Calculated properties

At the r2SCAN level, Pd3Au2In2Sn (space group R3m, No. 160) shows a lattice constant a of 4.419 Å and a lattice constant c of 27.30 Å.
At the PBEsol level, silicon at the oxygen position (SiO) (site 1 of 2) in SrNi4O8 (space group R-3m, No. 166) (1 out of 16) shows a lattice constant a of 5.643 Å, a lattice constant c of 17.89 Å, a mean distance from the doped site to its 3 nearest neighbours of 1.656 Å and a change in volume per atom of 1.495 %.
At the r2SCAN level, chromium at the copper position (CrCu) in MgCu2O3 (space group Pmmn, No. 59) (1 out of 16) shows a lattice constant a of 4.025 Å, a lattice constant b of 9.338 Å, a lattice constant c of 3.170 Å, a mean distance from the doped site to its 4 nearest neighbours of 1.974 Å and a change in volume per atom of -0.358 %.
At the r2SCAN level, ScBi3S6 (space group P2_1/m, No. 11) shows a lattice constant a of 11.44 Å, a lattice constant b of 3.880 Å and a lattice constant c of 11.47 Å.